{"compound": "Cu₂HfGa intermetallic", "space_group": "Fm3̄m", "method": "DFT (r2SCAN)", "4p orbital population per Ga atom (occupied states)": 2.8, "gallium 4p band centre (filled states only, Fermi level at zero) [eV]": -3.89}
{"compound": "BaSr₃Au₄ intermetallic", "space_group": "Im3̄m", "method": "DFT (r2SCAN)", "5p orbital population per Ba atom (occupied states)": 6.0, "barium 5p band centre (filled states only, Fermi level at zero) [eV]": -14.12, "5d orbital population per Au atom (occupied states)": 9.9, "gold 5d band centre (filled states only, Fermi level at zero) [eV]": -4.61}
{"compound": "C₁₈H₁₈O₂S₂", "space_group": "P2₁/c", "method": "r2SCAN+rVV10", "3p orbital population per S atom (occupied states)": 4.0, "occupied S 3p band center relative to the valence band maximum [eV]": -2.17}
{"compound": "La₈GeSe₃S₄", "space_group": "R3̄m", "method": "r2SCAN+rVV10", "5d orbital population per La atom (occupied states)": 2.1, "4f orbital population per La atom (occupied states)": 0.2, "lanthanum 4f band centre (filled states only, Fermi level at zero) [eV]": -2.35, "4s orbital population per Ge atom (occupied states)": 1.3, "germanium 4s band centre (filled states only, Fermi level at zero) [eV]": -7.86, "4p orbital population per Ge atom (occupied states)": 3.0}
{"compound": "gadolinium plutonium oxide (GdPuO₄)", "space_group": "I4₁/amd", "method": "r2SCAN+U", "5f orbital population per Pu atom (occupied states)": 4.6, "occupied Pu 5f band center relative to the valence band maximum [eV]": -1.94, "2p orbital population per O atom (occupied states)": 4.7, "occupied O 2p band center relative to the valence band maximum [eV]": -2.61}
{"compound": "La4Pt2In5", "space_group": "P2/m", "method": "DFT (r2SCAN)", "5s orbital population per In atom (occupied states)": 1.2, "indium 5s band centre (filled states only, Fermi level at zero) [eV]": -5.30, "5p orbital population per In atom (occupied states)": 1.9, "indium 5p band centre (filled states only, Fermi level at zero) [eV]": -2.01}
{"compound": "LaRuGa₃ intermetallic", "space_group": "Pm3̄m", "method": "DFT (r2SCAN)", "4s orbital population per Ga atom (occupied states)": 1.1, "gallium 4s band centre (filled states only, Fermi level at zero) [eV]": -6.19, "4p orbital population per Ga atom (occupied states)": 2.0, "gallium 4p band centre (filled states only, Fermi level at zero) [eV]": -2.99}
{"compound": "Rb3Y3ZrTe8", "space_group": "R-3m", "method": "r2SCAN+rVV10", "5p orbital population per Te atom (occupied states)": 4.8, "occupied Te 5p band center relative to the valence band maximum [eV]": -1.90}
{"compound": "Cs5BaTaP4", "space_group": "Cc", "method": "r2SCAN+rVV10", "5p orbital population per Cs atom (occupied states)": 5.9, "occupied Cs 5p band center relative to the valence band maximum [eV]": -9.63, "5p orbital population per Ba atom (occupied states)": 6.0, "occupied Ba 5p band center relative to the valence band maximum [eV]": -13.53, "5d orbital population per Ta atom (occupied states)": 3.8, "3p orbital population per P atom (occupied states)": 4.5}
{"compound": "Hf3Ni4Ge4", "space_group": "Immm", "method": "DFT (r2SCAN)", "5d orbital population per Hf atom (occupied states)": 3.2, "hafnium 5d band centre (filled states only, Fermi level at zero) [eV]": -3.07, "3d orbital population per Ni atom (occupied states)": 8.9, "nickel 3d band centre (filled states only, Fermi level at zero) [eV]": -2.37, "4s orbital population per Ge atom (occupied states)": 1.3, "germanium 4s band centre (filled states only, Fermi level at zero) [eV]": -9.87}
{"compound": "Y₃RhIn₅ intermetallic", "space_group": "P6̄2m", "method": "DFT (r2SCAN)", "5p orbital population per In atom (occupied states)": 2.3, "indium 5p band centre (filled states only, Fermi level at zero) [eV]": -2.54}
{"compound": "Ca₄Ga₂Sn₅ intermetallic", "space_group": "P2/m", "method": "DFT (r2SCAN)", "5p orbital population per Sn atom (occupied states)": 3.0, "tin 5p band centre (filled states only, Fermi level at zero) [eV]": -2.43}
{"compound": "gamma-indium sulfide", "space_group": "P3̄m1", "method": "r2SCAN+rVV10", "5s orbital population per In atom (occupied states)": 0.9, "occupied In 5s band center relative to the valence band maximum [eV]": -5.66, "5p orbital population per In atom (occupied states)": 1.5, "3p orbital population per S atom (occupied states)": 4.6, "occupied S 3p band center relative to the valence band maximum [eV]": -2.01}
{"compound": "potassium tin iodide (K₂Sn₃I₈)", "space_group": "C2/m", "method": "r2SCAN+rVV10", "3p orbital population per K atom (occupied states)": 6.0, "occupied K 3p band center relative to the valence band maximum [eV]": -13.48, "5s orbital population per Sn atom (occupied states)": 2.0, "occupied Sn 5s band center relative to the valence band maximum [eV]": -5.26, "5p orbital population per Sn atom (occupied states)": 1.7, "5p orbital population per I atom (occupied states)": 5.4}
{"compound": "VCaP₂O₇", "space_group": "P1̄", "method": "r2SCAN+U", "3d orbital population per V atom (occupied states)": 3.4, "occupied V 3d band center relative to the valence band maximum [eV]": -0.67, "3p orbital population per P atom (occupied states)": 1.0, "occupied P 3p band center relative to the valence band maximum [eV]": -7.73, "2p orbital population per O atom (occupied states)": 4.9, "occupied O 2p band center relative to the valence band maximum [eV]": -5.58}
{"compound": "C₁₉H₁₂Cl₂N₂O₄", "space_group": "P1̄", "method": "r2SCAN+rVV10", "2p orbital population per C atom (occupied states)": 2.7, "occupied C 2p band center relative to the valence band maximum [eV]": -5.18, "1s orbital population per H atom (occupied states)": 0.7, "occupied H 1s band center relative to the valence band maximum [eV]": -6.25, "2p orbital population per O atom (occupied states)": 4.4, "occupied O 2p band center relative to the valence band maximum [eV]": -4.50}
{"compound": "nickel tantalum telluride (NiTa₄Te₄)", "space_group": "Pbam", "method": "r2SCAN+rVV10", "5p orbital population per Te atom (occupied states)": 4.3, "tellurium 5p band centre (filled states only, Fermi level at zero) [eV]": -3.12}
{"compound": "Y₂AgGa₂ intermetallic", "space_group": "C2/m", "method": "DFT (r2SCAN)", "4p orbital population per Ga atom (occupied states)": 2.6, "gallium 4p band centre (filled states only, Fermi level at zero) [eV]": -2.02}
{"compound": "yttrium manganese germanide (Y₃Mn₂Ge₇)", "space_group": "Cmmm", "method": "DFT (r2SCAN)", "4d orbital population per Y atom (occupied states)": 2.1, "yttrium 4d band centre (filled states only, Fermi level at zero) [eV]": -2.88, "3d orbital population per Mn atom (occupied states)": 5.9, "manganese 3d band centre (filled states only, Fermi level at zero) [eV]": -2.41, "4s orbital population per Ge atom (occupied states)": 1.4, "germanium 4s band centre (filled states only, Fermi level at zero) [eV]": -8.71}
{"compound": "Li₂La₃Pb₄ intermetallic", "space_group": "C2/m", "method": "DFT (r2SCAN)", "5d orbital population per La atom (occupied states)": 2.1, "lanthanum 5d band centre (filled states only, Fermi level at zero) [eV]": -1.72, "4f orbital population per La atom (occupied states)": 0.1, "lanthanum 4f band centre (filled states only, Fermi level at zero) [eV]": -1.20, "6s orbital population per Pb atom (occupied states)": 1.5, "lead 6s band centre (filled states only, Fermi level at zero) [eV]": -8.52}
{"compound": "UOCl₄", "space_group": "I4/m", "method": "r2SCAN+rVV10", "6d orbital population per U atom (occupied states)": 1.8, "occupied U 6d band center relative to the valence band maximum [eV]": -2.71, "5f orbital population per U atom (occupied states)": 2.5, "occupied U 5f band center relative to the valence band maximum [eV]": -1.60, "2p orbital population per O atom (occupied states)": 4.3, "occupied O 2p band center relative to the valence band maximum [eV]": -3.06}
{"compound": "YRh₂Ir₃ intermetallic", "space_group": "P6/mmm", "method": "DFT (r2SCAN)", "4d orbital population per Y atom (occupied states)": 1.9, "yttrium 4d band centre (filled states only, Fermi level at zero) [eV]": -2.66, "4d orbital population per Rh atom (occupied states)": 8.3, "rhodium 4d band centre (filled states only, Fermi level at zero) [eV]": -2.60, "5d orbital population per Ir atom (occupied states)": 7.9, "iridium 5d band centre (filled states only, Fermi level at zero) [eV]": -3.16}
{"compound": "Ti₅Mn₇ intermetallic", "space_group": "P3̄m1", "method": "DFT (r2SCAN)", "3d orbital population per Ti atom (occupied states)": 2.9, "titanium 3d band centre (filled states only, Fermi level at zero) [eV]": -1.60, "3d orbital population per Mn atom (occupied states)": 5.8, "manganese 3d band centre (filled states only, Fermi level at zero) [eV]": -2.39}
{"compound": "Na₈As₂Te", "space_group": "Immm", "method": "r2SCAN+rVV10", "4s orbital population per As atom (occupied states)": 1.8, "occupied As 4s band center relative to the valence band maximum [eV]": -9.08, "4p orbital population per As atom (occupied states)": 4.8, "occupied As 4p band center relative to the valence band maximum [eV]": -0.92, "5s orbital population per Te atom (occupied states)": 1.8, "occupied Te 5s band center relative to the valence band maximum [eV]": -10.96}
{"compound": "CsRuOsO6", "space_group": "Imma", "method": "DFT (r2SCAN)", "2p orbital population per O atom (occupied states)": 4.8, "oxygen 2p band centre (filled states only, Fermi level at zero) [eV]": -4.14}
{"compound": "Mg₈RhIr₂ intermetallic", "space_group": "Immm", "method": "DFT (r2SCAN)", "4d orbital population per Rh atom (occupied states)": 9.0, "rhodium 4d band centre (filled states only, Fermi level at zero) [eV]": -2.04, "5d orbital population per Ir atom (occupied states)": 8.9, "iridium 5d band centre (filled states only, Fermi level at zero) [eV]": -2.25}
{"compound": "Sr₃PtCu intermetallic", "space_group": "P2₁/m", "method": "DFT (r2SCAN)", "5d orbital population per Pt atom (occupied states)": 9.5, "platinum 5d band centre (filled states only, Fermi level at zero) [eV]": -3.00, "3d orbital population per Cu atom (occupied states)": 9.9, "copper 3d band centre (filled states only, Fermi level at zero) [eV]": -2.81}
{"compound": "lanthanum yttrium scandium antimonide (LaY₂ScSb₄)", "space_group": "P2/m", "method": "r2SCAN+rVV10", "5d orbital population per La atom (occupied states)": 2.1, "4f orbital population per La atom (occupied states)": 0.2, "lanthanum 4f band centre (filled states only, Fermi level at zero) [eV]": -1.46, "4d orbital population per Y atom (occupied states)": 2.0, "3d orbital population per Sc atom (occupied states)": 1.7, "scandium 3d band centre (filled states only, Fermi level at zero) [eV]": -1.90}
{"compound": "Bi₂SrB₄O₁₀", "space_group": "P1̄", "method": "DFT (r2SCAN)", "2p orbital population per O atom (occupied states)": 5.0, "occupied O 2p band center relative to the valence band maximum [eV]": -3.04}
{"compound": "titanium tantalum aluminum carbide (Ti₂Ta₄Al₃C₃)", "space_group": "C2/c", "method": "DFT (r2SCAN)", "3d orbital population per Ti atom (occupied states)": 2.9, "titanium 3d band centre (filled states only, Fermi level at zero) [eV]": -2.50, "5d orbital population per Ta atom (occupied states)": 3.9, "tantalum 5d band centre (filled states only, Fermi level at zero) [eV]": -3.32, "3p orbital population per Al atom (occupied states)": 2.3, "aluminum 3p band centre (filled states only, Fermi level at zero) [eV]": -3.13}
{"compound": "Hf2ZnAl5", "space_group": "Pbam", "method": "DFT (r2SCAN)", "5d orbital population per Hf atom (occupied states)": 3.7, "hafnium 5d band centre (filled states only, Fermi level at zero) [eV]": -2.84, "3d orbital population per Zn atom (occupied states)": 9.9, "zinc 3d band centre (filled states only, Fermi level at zero) [eV]": -8.00, "3p orbital population per Al atom (occupied states)": 2.2, "aluminum 3p band centre (filled states only, Fermi level at zero) [eV]": -4.17}
{"compound": "K₂Ca(SO₄)₂·H₂O", "space_group": "P2₁/m", "method": "DFT (r2SCAN)", "3p orbital population per K atom (occupied states)": 6.0, "occupied K 3p band center relative to the valence band maximum [eV]": -11.04, "1s orbital population per H atom (occupied states)": 0.4, "occupied H 1s band center relative to the valence band maximum [eV]": -6.80, "3p orbital population per S atom (occupied states)": 1.2, "occupied S 3p band center relative to the valence band maximum [eV]": -5.75}